DFT results

We ran r2SCAN on an O atom (bonded to 1 In and 2 Zn; 3.18 Å from the defect) at an O vacancy holding two H (charge 0; as two H on metals; the missing O was bonded to 2 In and 2 Zn; nearest metals Zn at 2.1 Å, In at 2.2 Å, Zn at 2.6 Å, In at 3.2 Å and Ga at 3.4 Å) in amorphous InGaZnO4 of low density (5.24 g/cm³) (remark: not checked against measurements; a learned potential made the glass; includes a lasting rearrangement of the glass; with the core hole its sign may differ) and found that its initial-state chemical shift of the O 1s binding energy from its mean in the defect-free film is -0.64 eV and its ΔE$_B$(O 1s, initial state) with respect to the same site in the defect-free cell is 0.11 eV.